PBEsol run on Mg5ZnO6 [P-3m1], neutral oxygen-site vacancy (site 1 of 3), 48-atom simulation cell, with respect to the elemental phases finished: E_f = 6.77 eV
SevenNet-l3i5 (machine-learned potential) run on Sr4Cu4Sb3As [I4mm] finished: bulk modulus B_0 = 33 GPa